[r2SCAN] triclinic SrI₄ in P1̄, No. 2: heat of formation = -1.2 eV atom⁻¹
[r2SCAN] monoclinic CuCoS₄ in P2₁/c, No. 14 (remark: the magnetic order is undecided): magnetic moment = 0.1 μ_B/atom